Relaxed structures from a DFT study of the C vacancy at the Si core of the basal 90° Shockley partial in SiC (P63mc)

They can include metastable forms and reference structures, such as a clean host or a free molecule. Learned potentials proposed many of the starting structures, and made any amorphous part.

The defect in the dipole's cell (C447Si448), relaxed in r2SCAN:
895
Lattice="19.5304 -20.1947 -1.4829 17.7455 20.1947 1.5496 0 0 12.3107" pbc="T T T"
C 7.013 -2.98 -0.087
Si 5.334 -2.254 -0.105
C 19.098 -17.97 -0.033
Si 20.897 -17.346 -0.035
C 20.98 -15.451 -0.011
C 15.682 -15.429 -0.014
Si 17.457 -14.803 -0.008
Si 22.773 -14.826 -0.004
C 17.496 -12.909 0.013
C 22.813 -12.92 0.023
Si 15.733 -12.28 0.013
Si 21.041 -12.284 0.02
Si 26.388 -12.314 0.047
C 10.428 -10.422 0.021
C 15.736 -10.399 0.031
C 21.054 -10.387 0.039
Si 13.962 -9.783 0.031
Si 19.274 -9.758 0.04
C 8.649 -7.954 0.002
C 13.943 -7.903 0.049
Si 10.422 -7.359 0.035
C 31.815 -5.318 0.036
Si 6.936 -4.853 -0.035
C 33.735 -2.811 0
C 28.243 -2.657 0.037
Si 31.966 -2.152 -0.01
C 26.4 -10.396 0.055
Si 24.621 -9.745 0.051
C 19.255 -7.86 0.058
C 24.621 -7.826 0.067
C 29.976 -7.829 0.059
Si 15.699 -7.26 0.058
Si 21.028 -7.224 0.065
Si 26.405 -7.178 0.074
C 10.415 -5.51 0.059
C 15.648 -5.376 0.081
C 20.977 -5.332 0.085
C 26.4 -5.257 0.1
Si 12.141 -4.821 0.081
Si 17.396 -4.726 0.086
Si 22.746 -4.679 0.095
Si 28.205 -4.602 0.055
C 12.086 -2.936 0.128
C 17.282 -2.834 0.107
C 22.633 -2.786 0.121
Si 15.485 -2.219 0.118
Si 20.803 -2.18 0.11
C 15.258 -0.334 0.145
C 20.586 -0.296 0.119
Si 18.776 0.326 0.118
Si 10.322 -2.409 0.153
Si 13.43 0.277 0.193
Si 26.411 -2.04 0.306
C 9.898 -0.575 0.449
C 8.31 -0.559 1.098
C 29.598 -0.197 1.339
C 4.438 -2.875 1.446
Si 7.892 -2.392 1.439
C 2.929 -0.318 1.412
Si 4.758 0.293 1.364
Si 31.394 0.384 1.439
C 4.936 2.184 1.429
Si 6.776 2.767 1.437
Si 18.239 -17.333 1.508
C 23.654 -15.471 1.531
C 18.324 -15.442 1.527
Si 14.829 -14.779 1.529
Si 20.107 -14.812 1.532
C 14.855 -12.897 1.549
Si 13.088 -12.28 1.549
Si 7.769 -7.352 1.534
C 7.781 -5.496 1.518
Si 2.713 -2.213 1.451
Si 34.67 -2.186 1.532
Si 29.232 -2.059 1.539
C 34.873 -0.292 1.494
Si 36.678 0.333 1.503
C 31.573 2.27 1.502
Si 33.349 2.878 1.514
Si 28.148 2.969 1.521
C 6.818 4.676 1.493
C 28.163 4.831 1.539
Si 29.936 5.431 1.54
Si 10.431 10.436 1.547
C 15.801 12.31 1.532
C 21.101 12.284 1.532
Si 17.585 12.932 1.528
Si 22.873 12.887 1.532
Si 12.244 12.973 1.534
C 17.646 14.825 1.507
C 22.91 14.763 1.509
Si 14.101 15.485 1.509
Si 19.436 15.452 1.501
C 19.555 17.35 1.47
Si 17.81 17.996 1.473
C 20.15 -12.912 1.555
C 25.487 -12.945 1.578
Si 18.381 -12.283 1.555
Si 23.712 -12.294 1.568
C 13.087 -10.412 1.565
C 18.389 -10.393 1.574
C 23.726 -10.387 1.585
Si 11.313 -9.811 1.562
Si 16.614 -9.766 1.574
Si 21.943 -9.752 1.583
Si 27.293 -9.749 1.598
C 11.303 -7.949 1.573
C 16.591 -7.876 1.593
C 21.932 -7.848 1.601
C 27.3 -7.821 1.609
Si 13.056 -7.301 1.589
Si 18.356 -7.241 1.6
Si 23.711 -7.207 1.608
Si 29.086 -7.179 1.601
C 13.022 -5.427 1.616
C 18.301 -5.353 1.621
C 23.674 -5.308 1.626
C 29.105 -5.25 1.597
Si 9.544 -4.919 1.599
Si 14.755 -4.754 1.625
Si 20.06 -4.709 1.626
Si 25.456 -4.651 1.643
Si 30.932 -4.664 1.577
C 19.942 -2.817 1.644
C 31.015 -2.763 1.552
Si 18.132 -2.201 1.646
Si 23.527 -2.142 1.644
C 23.347 -0.254 1.62
Si 21.472 0.351 1.632
C 10.509 2.084 1.646
C 15.939 2.202 1.642
C 21.251 2.235 1.625
C 26.426 2.231 1.584
Si 12.304 2.768 1.643
Si 17.701 2.839 1.628
Si 22.977 2.897 1.628
C 12.236 4.671 1.6
C 17.613 4.728 1.602
C 22.916 4.775 1.601
Si 8.625 5.286 1.56
Si 14.02 5.331 1.598
Si 19.377 5.368 1.596
Si 24.664 5.424 1.587
C 8.635 7.219 1.555
C 13.991 7.239 1.575
C 19.338 7.26 1.575
C 24.643 7.296 1.572
C 29.947 7.305 1.558
Si 12.204 7.863 1.568
Si 17.558 7.881 1.573
Si 22.869 7.894 1.572
Si 28.177 7.913 1.56
C 12.207 9.776 1.552
C 17.551 9.772 1.554
C 22.858 9.766 1.557
Si 15.777 10.407 1.55
Si 21.09 10.398 1.552
Si 26.398 10.377 1.561
C 9.559 -3.089 1.663
C 14.655 -2.861 1.655
C 25.371 -2.754 1.703
Si 12.87 -2.262 1.677
C 17.927 -0.316 1.656
Si 16.111 0.309 1.674
C 12.579 -0.379 1.758
Si 10.706 0.184 1.889
Si 26.746 0.317 1.937
Si 7.492 0.206 2.746
C 5.619 -0.36 2.875
Si 28.86 0.535 2.894
C 19.099 -17.97 3.045
Si 20.897 -17.345 3.043
Si 6.936 -4.853 3.042
C 7.012 -2.98 2.991
Si 5.334 -2.254 2.973
C 32.233 -0.265 2.99
Si 2.07 0.321 2.96
Si 34.031 0.348 3.029
C 7.684 2.104 2.966
C 2.237 2.213 2.982
Si 4.053 2.826 2.976
Si 5.928 5.332 3.034
C 20.29 14.808 3.044
Si 22.071 15.422 3.039
Si 16.78 15.465 3.043
C 16.896 17.363 3.017
C 20.981 -15.451 3.067
C 15.686 -15.426 3.065
Si 17.46 -14.802 3.07
Si 22.774 -14.826 3.074
C 17.498 -12.908 3.09
C 22.814 -12.92 3.101
Si 15.735 -12.278 3.091
Si 21.04 -12.286 3.098
Si 26.388 -12.315 3.125
C 10.428 -10.421 3.097
C 15.736 -10.398 3.109
C 21.053 -10.39 3.117
C 26.4 -10.397 3.133
Si 13.963 -9.783 3.108
Si 19.273 -9.758 3.117
Si 24.62 -9.747 3.129
C 8.649 -7.954 3.079
C 13.943 -7.903 3.126
C 19.254 -7.861 3.136
C 24.618 -7.83 3.145
C 29.977 -7.831 3.139
Si 10.422 -7.359 3.112
Si 15.699 -7.26 3.135
Si 21.027 -7.226 3.142
C 10.415 -5.51 3.136
C 31.819 -5.322 3.116
Si 28.188 -4.584 3.133
C 33.742 -2.814 3.08
C 28.179 -2.615 3.109
Si 31.977 -2.153 3.071
C 34.199 2.238 3.051
C 29.01 2.39 3.051
Si 9.544 2.691 3.137
Si 25.578 2.904 3.139
Si 30.763 2.941 3.051
C 9.527 4.625 3.117
C 14.934 4.709 3.142
C 20.274 4.739 3.137
C 25.553 4.786 3.109
C 30.809 4.812 3.074
Si 11.319 5.295 3.13
Si 16.708 5.354 3.136
Si 22.027 5.388 3.134
Si 27.298 5.447 3.085
C 11.31 7.219 3.109
C 16.67 7.252 3.114
C 21.993 7.271 3.114
C 27.293 7.312 3.095
Si 9.53 7.864 3.095
Si 14.884 7.872 3.111
Si 20.218 7.886 3.111
Si 25.521 7.907 3.104
C 9.538 9.786 3.086
C 14.883 9.772 3.092
C 20.207 9.769 3.093
C 25.512 9.769 3.101
Si 13.106 10.415 3.088
Si 18.438 10.405 3.089
Si 23.739 10.385 3.093
C 13.128 12.327 3.075
C 18.459 12.3 3.07
C 23.741 12.258 3.076
Si 14.921 12.944 3.069
Si 20.236 12.919 3.067
C 14.978 14.84 3.05
Si 26.403 -7.18 3.152
C 15.648 -5.376 3.159
C 20.977 -5.332 3.161
C 26.389 -5.259 3.174
Si 12.142 -4.821 3.159
Si 17.396 -4.727 3.163
Si 22.749 -4.683 3.166
C 12.086 -2.936 3.206
C 17.282 -2.835 3.183
C 22.643 -2.782 3.182
Si 10.322 -2.409 3.231
Si 15.486 -2.22 3.195
Si 20.811 -2.182 3.179
C 15.258 -0.335 3.221
C 20.618 -0.298 3.175
Si 18.79 0.326 3.182
Si 24.074 0.364 3.238
C 13.245 2.169 3.194
C 18.608 2.216 3.169
C 23.861 2.251 3.165
Si 15.019 2.817 3.175
Si 20.358 2.852 3.162
Si 26.226 -2.101 3.257
Si 13.43 0.277 3.269
C 25.832 -0.262 3.428
C 9.898 -0.575 3.527
C 8.31 -0.559 4.176
C 29.655 -0.208 4.434
Si 4.757 0.293 4.442
C 4.437 -2.875 4.524
Si 7.892 -2.392 4.517
Si 2.713 -2.213 4.529
C 2.928 -0.317 4.49
Si 31.426 0.381 4.529
C 4.935 2.184 4.507
Si 6.776 2.767 4.515
C 19.555 17.35 4.547
C 18.003 19.892 4.524
Si 18.241 -17.333 4.588
C 23.654 -15.471 4.609
C 18.325 -15.441 4.606
Si 14.829 -14.779 4.607
Si 20.107 -14.812 4.61
C 14.855 -12.896 4.627
C 20.15 -12.912 4.633
Si 13.09 -12.275 4.627
Si 18.382 -12.283 4.633
Si 23.711 -12.294 4.646
C 13.088 -10.409 4.643
Si 11.313 -9.811 4.639
Si 7.768 -7.352 4.612
C 7.782 -5.496 4.596
C 31.008 -2.767 4.623
Si 34.672 -2.187 4.611
Si 29.219 -2.06 4.606
C 34.876 -0.292 4.575
Si 36.68 0.333 4.582
C 31.585 2.271 4.584
Si 33.357 2.88 4.594
Si 28.163 3.012 4.604
C 6.818 4.676 4.571
C 28.176 4.861 4.618
Si 8.625 5.286 4.638
Si 29.945 5.445 4.617
C 8.635 7.218 4.633
C 24.645 7.287 4.641
C 29.952 7.315 4.636
Si 12.204 7.862 4.646
Si 17.557 7.88 4.65
Si 22.871 7.892 4.647
Si 28.178 7.914 4.636
C 12.208 9.776 4.63
C 17.551 9.772 4.632
C 22.859 9.765 4.634
Si 10.431 10.435 4.626
Si 15.777 10.407 4.628
Si 21.09 10.397 4.629
Si 26.398 10.377 4.638
C 15.801 12.309 4.61
C 21.101 12.284 4.609
Si 17.585 12.932 4.605
Si 22.873 12.887 4.609
Si 12.245 12.971 4.613
C 17.646 14.825 4.585
C 22.91 14.764 4.587
Si 14.103 15.483 4.588
Si 19.436 15.452 4.578
Si 17.811 17.996 4.55
C 25.487 -12.945 4.656
C 18.389 -10.393 4.652
C 23.726 -10.388 4.663
Si 16.614 -9.765 4.652
Si 21.943 -9.753 4.661
Si 27.292 -9.748 4.677
C 11.303 -7.948 4.651
C 16.591 -7.875 4.671
C 21.93 -7.849 4.679
C 27.298 -7.82 4.688
Si 13.056 -7.301 4.667
Si 18.355 -7.241 4.678
Si 23.708 -7.208 4.686
Si 29.083 -7.175 4.677
C 13.022 -5.426 4.694
C 18.301 -5.353 4.698
C 23.667 -5.31 4.705
C 29.099 -5.242 4.67
Si 9.544 -4.919 4.676
Si 14.756 -4.753 4.702
Si 20.061 -4.71 4.702
Si 25.448 -4.654 4.727
Si 30.93 -4.666 4.653
C 9.559 -3.089 4.741
C 14.655 -2.861 4.732
C 19.946 -2.816 4.717
Si 18.134 -2.2 4.72
Si 23.495 -2.155 4.741
C 17.933 -0.315 4.725
Si 16.113 0.309 4.746
Si 21.428 0.34 4.735
C 10.509 2.084 4.723
C 15.939 2.201 4.718
C 21.248 2.23 4.705
C 26.431 2.369 4.701
Si 12.303 2.768 4.72
Si 17.701 2.837 4.704
Si 22.986 2.875 4.7
C 12.236 4.671 4.678
C 17.613 4.726 4.678
C 22.919 4.759 4.67
Si 14.02 5.331 4.675
Si 19.377 5.367 4.672
Si 24.667 5.411 4.652
C 13.991 7.238 4.653
C 19.338 7.259 4.652
C 25.352 -2.764 4.783
Si 12.871 -2.262 4.754
C 12.579 -0.379 4.835
C 23.225 -0.278 4.763
Si 10.706 0.184 4.966
Si 26.633 0.526 4.963
Si 7.492 0.206 5.823
Si 28.836 0.539 5.911
C 5.619 -0.36 5.952
Si 2.069 0.321 6.039
C 7.684 2.104 6.044
C 19.098 -17.97 6.125
Si 20.897 -17.345 6.122
C 20.98 -15.451 6.146
C 15.685 -15.427 6.143
Si 17.458 -14.803 6.148
Si 6.936 -4.853 6.12
C 7.012 -2.98 6.069
Si 5.334 -2.254 6.051
Si 31.972 -2.154 6.147
C 32.244 -0.267 6.08
Si 34.036 0.347 6.113
C 2.237 2.213 6.061
C 34.202 2.238 6.132
C 29.004 2.389 6.125
Si 4.052 2.826 6.054
Si 30.763 2.939 6.128
Si 5.928 5.332 6.112
C 18.459 12.3 6.147
Si 14.922 12.943 6.147
Si 20.235 12.919 6.144
C 14.979 14.839 6.129
C 20.29 14.808 6.122
Si 22.071 15.422 6.117
Si 16.781 15.465 6.121
C 16.898 17.363 6.096
Si 22.773 -14.826 6.152
C 17.497 -12.909 6.169
C 22.813 -12.92 6.179
Si 15.734 -12.278 6.169
Si 21.04 -12.285 6.177
Si 26.388 -12.314 6.203
C 10.428 -10.419 6.175
C 15.736 -10.398 6.187
C 21.053 -10.39 6.196
C 26.399 -10.395 6.212
Si 13.963 -9.782 6.187
Si 19.273 -9.759 6.196
Si 24.62 -9.746 6.207
C 8.649 -7.954 6.156
C 13.943 -7.902 6.204
C 19.253 -7.862 6.214
C 24.617 -7.828 6.223
C 29.975 -7.828 6.216
Si 10.422 -7.36 6.189
Si 15.699 -7.26 6.213
Si 21.025 -7.228 6.22
Si 26.402 -7.178 6.232
C 10.415 -5.51 6.214
C 15.649 -5.375 6.237
C 20.972 -5.336 6.24
C 31.817 -5.321 6.193
Si 12.142 -4.821 6.236
Si 17.398 -4.726 6.241
Si 22.742 -4.69 6.25
Si 28.183 -4.579 6.207
C 33.739 -2.814 6.156
C 28.173 -2.606 6.18
C 18.602 2.217 6.246
C 23.861 2.262 6.246
Si 9.544 2.691 6.214
Si 20.353 2.854 6.237
Si 25.566 2.966 6.231
C 9.527 4.625 6.194
C 14.934 4.709 6.219
C 20.273 4.74 6.213
C 25.543 4.828 6.198
C 30.809 4.813 6.151
Si 11.32 5.295 6.208
Si 16.708 5.354 6.213
Si 22.028 5.384 6.205
Si 27.297 5.462 6.163
C 11.31 7.219 6.187
C 16.67 7.252 6.192
C 21.995 7.269 6.188
C 27.293 7.323 6.174
Si 9.53 7.864 6.173
Si 14.884 7.872 6.189
Si 20.219 7.885 6.187
Si 25.519 7.907 6.179
C 9.537 9.786 6.165
C 14.883 9.771 6.17
C 20.208 9.769 6.171
C 25.511 9.769 6.176
Si 13.106 10.414 6.167
Si 18.438 10.404 6.167
Si 23.739 10.386 6.17
C 13.129 12.326 6.153
C 23.741 12.259 6.153
C 26.388 -5.26 6.254
C 12.086 -2.936 6.283
C 17.285 -2.833 6.26
C 22.624 -2.797 6.274
Si 10.323 -2.409 6.308
Si 15.487 -2.219 6.272
Si 20.798 -2.183 6.263
Si 26.226 -2.075 6.314
C 15.26 -0.334 6.296
C 20.574 -0.301 6.267
Si 13.43 0.277 6.346
Si 18.77 0.324 6.266
Si 24.046 0.371 6.321
C 13.245 2.17 6.271
Si 15.019 2.817 6.252
C 25.838 -0.22 6.462
C 9.899 -0.575 6.604
C 8.31 -0.559 7.253
C 29.616 -0.2 7.489
Si 4.758 0.293 7.52
C 4.438 -2.875 7.602
Si 7.892 -2.392 7.594
Si 2.714 -2.213 7.606
C 2.929 -0.318 7.568
Si 31.402 0.383 7.599
C 4.936 2.184 7.584
Si 6.776 2.767 7.592
C 6.818 4.676 7.649
C 19.555 17.35 7.626
Si 17.811 17.996 7.629
C 18.001 19.892 7.605
Si 18.237 -17.335 7.666
C 23.654 -15.471 7.687
C 18.323 -15.442 7.684
Si 14.826 -14.781 7.684
Si 20.106 -14.812 7.688
C 14.854 -12.898 7.704
C 20.149 -12.912 7.711
C 25.487 -12.945 7.734
Si 13.088 -12.277 7.705
Si 18.381 -12.283 7.712
Si 23.712 -12.293 7.724
C 13.087 -10.41 7.721
C 18.389 -10.394 7.731
C 23.726 -10.386 7.741
Si 11.313 -9.81 7.718
Si 16.613 -9.766 7.731
Si 21.943 -9.751 7.739
C 11.303 -7.948 7.729
C 16.591 -7.876 7.75
Si 7.768 -7.352 7.69
Si 13.056 -7.3 7.745
C 7.782 -5.496 7.673
C 29.096 -5.238 7.746
Si 30.927 -4.663 7.728
C 31.001 -2.763 7.698
Si 34.669 -2.186 7.689
Si 29.211 -2.054 7.677
C 34.871 -0.292 7.661
Si 36.677 0.333 7.664
C 31.58 2.271 7.661
Si 33.354 2.879 7.672
Si 28.158 3.019 7.678
C 22.914 4.767 7.747
C 28.174 4.867 7.693
Si 8.625 5.286 7.715
Si 19.376 5.369 7.748
Si 24.657 5.435 7.733
Si 29.944 5.447 7.693
C 8.635 7.218 7.711
C 13.991 7.239 7.73
C 19.338 7.261 7.729
C 24.64 7.304 7.722
C 29.952 7.317 7.713
Si 12.204 7.863 7.724
Si 17.558 7.881 7.727
Si 22.867 7.899 7.723
Si 28.178 7.918 7.714
C 12.207 9.776 7.708
C 17.551 9.772 7.709
C 22.856 9.769 7.711
Si 10.43 10.436 7.703
Si 15.777 10.407 7.706
Si 21.089 10.399 7.706
Si 26.397 10.377 7.715
C 15.801 12.309 7.688
C 21.1 12.285 7.687
Si 17.586 12.932 7.683
Si 22.873 12.887 7.687
Si 12.244 12.971 7.69
C 17.646 14.825 7.663
C 22.91 14.764 7.664
Si 14.102 15.483 7.665
Si 19.436 15.453 7.656
Si 27.291 -9.745 7.756
C 21.931 -7.847 7.757
C 27.297 -7.814 7.768
Si 18.355 -7.241 7.756
Si 23.71 -7.204 7.765
Si 29.082 -7.172 7.754
C 13.022 -5.426 7.771
C 18.301 -5.353 7.777
C 23.67 -5.304 7.786
Si 9.545 -4.919 7.754
Si 14.756 -4.753 7.78
Si 20.06 -4.71 7.783
Si 25.449 -4.638 7.803
C 9.559 -3.089 7.819
C 14.656 -2.86 7.81
C 19.943 -2.817 7.803
Si 12.871 -2.261 7.832
Si 18.131 -2.199 7.802
Si 23.489 -2.15 7.819
C 17.918 -0.314 7.808
C 23.198 -0.275 7.833
Si 16.107 0.309 7.826
Si 21.405 0.343 7.81
C 10.51 2.084 7.801
C 15.936 2.202 7.796
C 21.24 2.235 7.78
C 26.42 2.397 7.776
Si 12.304 2.768 7.798
Si 17.697 2.839 7.782
Si 22.976 2.885 7.774
C 12.236 4.671 7.756
C 17.612 4.728 7.755
Si 14.02 5.331 7.753
C 25.353 -2.74 7.855
C 12.581 -0.379 7.913
Si 10.707 0.184 8.043
Si 26.604 0.556 8.04
Si 7.492 0.206 8.901
C 5.62 -0.36 9.03
Si 28.794 0.543 8.973
C 7.013 -2.98 9.146
Si 5.334 -2.254 9.128
Si 2.071 0.321 9.116
C 7.684 2.104 9.121
C 2.237 2.213 9.139
Si 4.053 2.826 9.132
C 19.097 -17.971 9.201
Si 20.896 -17.346 9.199
C 20.98 -15.451 9.223
C 15.68 -15.43 9.221
Si 17.455 -14.804 9.226
Si 22.773 -14.826 9.229
C 17.496 -12.91 9.247
Si 15.732 -12.28 9.247
C 8.649 -7.954 9.235
Si 6.936 -4.853 9.198
C 33.734 -2.811 9.233
Si 31.964 -2.153 9.224
C 32.204 -0.264 9.164
Si 34.016 0.348 9.195
C 34.195 2.237 9.211
C 28.995 2.387 9.196
Si 30.754 2.938 9.202
C 30.805 4.811 9.227
Si 5.928 5.333 9.189
Si 27.295 5.463 9.241
C 9.536 9.788 9.242
C 14.883 9.772 9.248
C 20.207 9.771 9.248
Si 13.106 10.415 9.244
Si 18.438 10.405 9.245
Si 23.738 10.386 9.248
C 13.129 12.326 9.231
C 18.458 12.301 9.225
C 23.74 12.259 9.231
Si 14.922 12.944 9.224
Si 20.235 12.919 9.222
C 14.978 14.84 9.206
C 20.29 14.808 9.2
Si 22.072 15.422 9.195
Si 16.78 15.466 9.199
C 16.895 17.363 9.174
C 22.813 -12.92 9.256
Si 21.04 -12.284 9.255
Si 26.388 -12.314 9.28
C 10.428 -10.42 9.254
C 15.735 -10.4 9.265
C 21.054 -10.387 9.274
C 26.399 -10.395 9.289
Si 13.962 -9.783 9.265
Si 19.274 -9.758 9.274
Si 24.621 -9.743 9.285
C 13.943 -7.903 9.282
C 19.256 -7.86 9.292
C 24.619 -7.823 9.302
C 29.976 -7.83 9.29
Si 10.422 -7.36 9.268
Si 15.698 -7.26 9.291
Si 21.028 -7.224 9.299
Si 26.4 -7.167 9.313
C 10.415 -5.51 9.292
C 15.648 -5.375 9.315
C 20.978 -5.331 9.32
C 31.816 -5.319 9.269
C 26.385 -5.235 9.338
Si 12.142 -4.821 9.314
Si 17.397 -4.726 9.319
Si 22.749 -4.679 9.332
Si 28.182 -4.573 9.283
C 17.282 -2.833 9.34
C 28.17 -2.601 9.256
Si 20.801 -2.179 9.346
C 20.563 -0.297 9.346
Si 18.763 0.326 9.345
C 13.245 2.17 9.349
C 18.598 2.218 9.323
C 23.847 2.275 9.318
Si 9.544 2.691 9.292
Si 15.019 2.818 9.331
Si 20.347 2.858 9.314
Si 25.551 2.986 9.3
C 9.527 4.625 9.272
C 14.935 4.71 9.297
C 20.271 4.744 9.29
C 25.535 4.843 9.274
Si 11.319 5.295 9.286
Si 16.708 5.354 9.291
Si 22.024 5.395 9.28
C 11.31 7.219 9.265
C 16.671 7.253 9.27
C 21.993 7.277 9.265
C 27.293 7.324 9.252
Si 9.53 7.864 9.251
Si 14.884 7.872 9.266
Si 20.217 7.888 9.265
Si 25.518 7.91 9.26
C 25.511 9.771 9.256
C 12.087 -2.935 9.361
C 22.64 -2.785 9.364
Si 10.323 -2.409 9.386
Si 15.485 -2.219 9.351
Si 26.228 -2.047 9.397
C 15.258 -0.334 9.377
Si 13.43 0.278 9.425
Si 24.006 0.382 9.373
C 25.793 -0.205 9.516
C 9.899 -0.575 9.682
C 8.31 -0.559 10.331
C 2.93 -0.318 10.646
C 29.518 -0.189 10.588
Si 4.758 0.293 10.598
Si 18.237 -17.335 10.742
C 4.438 -2.875 10.679
Si 7.892 -2.392 10.672
Si 2.714 -2.213 10.684
C 34.871 -0.292 10.731
Si 36.677 0.333 10.738
Si 31.357 0.387 10.687
C 4.936 2.184 10.662
C 31.566 2.27 10.738
Si 6.776 2.767 10.67
Si 28.145 3.002 10.749
C 6.818 4.676 10.726
C 17.646 14.825 10.741
C 22.91 14.764 10.742
Si 14.1 15.485 10.742
Si 19.436 15.453 10.734
C 19.555 17.35 10.703
Si 17.811 17.996 10.706
C 18.004 19.892 10.682
C 23.654 -15.471 10.764
C 18.323 -15.443 10.761
Si 14.821 -14.787 10.763
Si 20.106 -14.812 10.765
C 14.85 -12.902 10.783
C 20.149 -12.912 10.788
C 25.487 -12.945 10.811
Si 13.086 -12.281 10.783
Si 18.381 -12.283 10.789
Si 23.712 -12.293 10.801
C 13.086 -10.413 10.799
C 18.389 -10.393 10.807
C 23.727 -10.386 10.818
Si 11.312 -9.811 10.796
Si 16.614 -9.766 10.808
Si 21.946 -9.748 10.817
Si 27.292 -9.747 10.831
C 11.303 -7.949 10.807
C 16.591 -7.875 10.827
C 21.937 -7.839 10.835
C 27.299 -7.818 10.842
Si 7.768 -7.352 10.768
Si 13.055 -7.301 10.823
Si 18.356 -7.241 10.833
Si 23.719 -7.193 10.843
Si 29.085 -7.177 10.828
C 7.782 -5.496 10.751
C 13.022 -5.426 10.849
C 29.1 -5.247 10.817
Si 9.544 -4.919 10.832
Si 30.927 -4.662 10.805
C 30.998 -2.758 10.773
Si 34.668 -2.186 10.765
Si 29.205 -2.063 10.755
C 26.401 2.407 10.832
Si 22.962 2.913 10.842
Si 33.345 2.877 10.75
C 12.236 4.671 10.834
C 17.613 4.728 10.835
C 22.91 4.785 10.821
C 28.169 4.855 10.77
Si 8.625 5.286 10.793
Si 14.02 5.331 10.831
Si 19.377 5.369 10.828
Si 24.661 5.431 10.819
Si 29.938 5.441 10.771
C 8.635 7.219 10.788
C 13.992 7.239 10.808
C 19.339 7.261 10.808
C 24.643 7.301 10.806
C 29.95 7.312 10.79
Si 12.204 7.863 10.802
Si 17.558 7.881 10.805
Si 22.868 7.896 10.804
Si 28.178 7.916 10.793
C 12.207 9.776 10.785
C 17.55 9.772 10.787
C 22.857 9.768 10.79
Si 10.431 10.436 10.78
Si 15.777 10.407 10.783
Si 21.089 10.398 10.784
Si 26.397 10.377 10.794
C 15.801 12.31 10.766
C 21.101 12.285 10.765
Si 17.585 12.932 10.761
Si 22.873 12.887 10.765
Si 12.244 12.972 10.767
C 18.301 -5.352 10.854
C 23.686 -5.282 10.867
Si 14.755 -4.753 10.858
Si 20.06 -4.708 10.861
Si 25.471 -4.601 10.906
C 9.559 -3.089 10.896
C 14.655 -2.86 10.888
C 19.942 -2.815 10.881
Si 12.87 -2.262 10.91
Si 18.131 -2.199 10.881
Si 23.505 -2.12 10.913
C 17.924 -0.313 10.892
C 23.177 -0.254 10.898
Si 16.109 0.309 10.907
Si 21.4 0.351 10.884
C 10.51 2.084 10.879
C 15.937 2.202 10.875
C 21.235 2.241 10.855
Si 12.304 2.768 10.876
Si 17.699 2.839 10.861
C 25.409 -2.646 10.995
C 12.58 -0.379 10.991
Si 10.707 0.184 11.121
Si 26.334 0.564 11.188
Si 7.492 0.206 11.979
C 5.62 -0.36 12.108
Si 28.708 0.517 12.106
C 32.217 -0.265 12.223
Si 2.07 0.321 12.193
C 7.684 2.104 12.199
C 2.237 2.213 12.215
Si 4.053 2.826 12.209
Si 34.022 0.347 12.262
Si 24.101 0.495 12.337
C 34.195 2.236 12.285
C 28.973 2.36 12.271
Si 30.74 2.923 12.28
C 9.527 4.625 12.35
C 30.796 4.8 12.306
Si 5.928 5.333 12.267
Si 27.298 5.455 12.322
C 11.31 7.219 12.342
C 16.671 7.253 12.348
C 21.994 7.274 12.347
C 27.295 7.318 12.33
Si 9.53 7.864 12.328
Si 14.884 7.872 12.344
Si 20.218 7.887 12.344
Si 25.52 7.908 12.341
C 9.537 9.787 12.319
C 14.883 9.772 12.326
C 20.207 9.77 12.327
C 25.512 9.77 12.334
Si 13.106 10.415 12.322
Si 18.438 10.405 12.322
Si 23.739 10.385 12.327
C 13.128 12.327 12.308
C 18.458 12.301 12.303
C 23.741 12.258 12.309
Si 14.921 12.944 12.302
Si 20.235 12.919 12.3
C 14.977 14.841 12.283
C 20.291 14.808 12.277
Si 22.072 15.422 12.272
Si 16.779 15.466 12.276
C 16.894 17.364 12.251
C 13.245 2.17 12.427
C 18.604 2.218 12.404
C 23.826 2.343 12.385
Si 9.544 2.691 12.37
Si 15.019 2.818 12.409
Si 20.354 2.858 12.394
Si 25.562 2.963 12.387
C 14.935 4.71 12.375
C 20.273 4.743 12.371
C 25.547 4.826 12.366
Si 11.319 5.295 12.363
Si 16.708 5.354 12.369
Si 22.026 5.391 12.366
C 18.003 19.891 13.757
